Computed values

Task: estimate the r2SCAN on r2SCAN+rVV10 geometries result for a surface Co atom (bonded to 9 Co, and to Cl and Ta of the adsorbate; 0.1 Å above the adsorbate-free surface's top heavy atom) beside the adsorbed product of the step TaCl5 → TaCl4* + Cl* on bare Co(0001) surface (coverage 1.19 per nm²) (remark: the product may have lower forms).
Answer: Bader charge of Co (ground state) 0.11 e, Bader charge of Co (with the core hole, counting its charge) -0.01 e, local spin moment of Co (ground state) 1.86 μB and local spin moment of Co (with the core hole) 0.52 μB